Calculated properties

r²SCAN predicts that Zn2GeS4 (space group I-42m) (at 600 K) has a lattice thermal conductivity (κl) along [100] of 4.6 W m⁻¹ K⁻¹, a κ_lat (b axis) of 4.6 W m⁻¹ K⁻¹ and a phonon thermal conductivity parallel to c of 7.5 W m⁻¹ K⁻¹.
r2SCAN+U gives Fe3(BO3)2 (space group Pnnm) (at 300 K) a lattice thermal conductivity (kL) of 4.6 W m⁻¹ K⁻¹, a lattice thermal conductivity κ_pure of isotopically pure material of 4.7 W m⁻¹ K⁻¹, a polycrystalline lattice thermal conductivity (100 nm grain size) of 3.5 W m⁻¹ K⁻¹, a lattice thermal diffusivity of 1.6 mm²/s, a volumetric specific heat at constant volume of 2.81 MJ/(m³ K) and a heat-capacity-weighted mean anharmonic linewidth relative to frequency (%) of 2.8.